Formula  Symmetry  Functional  Remark  Total magnetic moment per atom [μB per atom]
Na<sub>3</sub>BP<sub>2</sub>  #14  HSE06+D3  -  0.00
Cu<sub>2</sub>Y<sub>2</sub>O<sub>5</sub>  #33  r2SCAN+U  the magnetic order is undecided  0.00
Hf<sub>3</sub>Pb<sub>4</sub>TeO<sub>13</sub>  #160  DFT (r2SCAN)  -  0.00
W<sub>2</sub>Y<sub>2</sub>O<sub>7</sub>  #12  r2SCAN+U  the magnetic order is undecided  0.00
Ga<sub>2</sub>GeSe  #122  r2SCAN+rVV10  -  0.00
Na<sub>6</sub>Zn(SO<sub>4</sub>)<sub>4</sub>·2H<sub>2</sub>O  #2  r2SCAN+rVV10  -  0.00
Mn<sub>2</sub>CeSi<sub>2</sub>C  #123  DFT (r2SCAN)  -  0.00
Zn<sub>2</sub>SrN<sub>2</sub>  #164  hybrid DFT (HSE06)  -  0.00